Calculated properties

Formula  Space group  Case  Functional  Remark  E$_{form}$ [eV]
NiSe  R3m  neutral Se vacancy, 30-atom cell, Se-rich  LAK  doubtful: it includes the strain energy of another functional's geometry  1.32